Relaxed structures from a DFT study of the reaction Al(CH3)3* → Al(CH3)2* + CH3* on Al/Co-terminated CoAl(110) precovered with 6.6 Cl per nm²

They can include metastable forms and reference structures, such as a clean host or a free molecule. Learned potentials proposed many of the starting structures, and made any amorphous part.

A slab (Al32Cl6Co32), relaxed in rev-vdW-DF2 with the first 32 atoms held:
70
Lattice="9.8332 0 0 -3.2777 9.2708 0 0 0 25" pbc="T T F"
Al 0 0 6
Co 2.458 0 6
Al 4.917 0 6
Co 7.375 0 6
Co -0.819 2.318 6
Al 1.639 2.318 6
Co 4.097 2.318 6
Al 6.555 2.318 6
Al -1.639 4.635 6
Co 0.819 4.635 6
Al 3.278 4.635 6
Co 5.736 4.635 6
Co -2.458 6.953 6
Al 0 6.953 6
Co 2.458 6.953 6
Al 4.917 6.953 6
Co 0.819 1.159 8.007
Al 3.278 1.159 8.007
Co 5.736 1.159 8.007
Al 8.194 1.159 8.007
Al 0 3.477 8.007
Co 2.458 3.477 8.007
Al 4.917 3.477 8.007
Co 7.375 3.477 8.007
Co -0.819 5.794 8.007
Al 1.639 5.794 8.007
Co 4.097 5.794 8.007
Al 6.555 5.794 8.007
Al -1.639 8.112 8.007
Co 0.819 8.112 8.007
Al 3.278 8.112 8.007
Co 5.736 8.112 8.007
Al 0.002 -0.001 9.998
Al 4.925 0.005 9.979
Co 7.368 0.007 10.008
Co 4.09 2.318 10.036
Al 6.556 2.323 10.01
Co 9.012 2.315 10.012
Al -1.637 4.637 10.005
Co 0.817 4.63 9.998
Al 3.28 4.628 9.971
Co 5.743 4.632 10.021
Al 0.003 6.944 10
Co 2.475 6.949 10.009
Al 4.926 6.952 10.034
Co 7.373 6.953 10.035
Co -0.807 9.266 10.02
Al 1.64 2.308 10.05
Co 5.773 1.082 11.907
Co 7.491 3.447 11.929
Co -0.745 5.732 11.929
Co 4.077 5.691 11.907
Co 0.837 8.156 11.867
Co 0.824 1.041 11.987
Co 2.509 3.559 11.952
Co 5.816 8.141 11.955
Al 8.147 1.179 12.093
Al 0.077 3.427 12.087
Al 5.007 3.421 12.1
Al 1.625 5.832 12.074
Al 6.521 5.81 12.137
Al 3.363 8.047 12.108
Al -1.564 8.059 12.108
Al 3.228 1.193 12.154
Cl 3.345 4.588 13.836
Cl 9.471 0.244 13.859
Cl 6.646 4.098 13.934
Cl 1.802 7.534 13.916
Cl 4.754 1.471 13.952
Cl -1.344 6.687 13.984
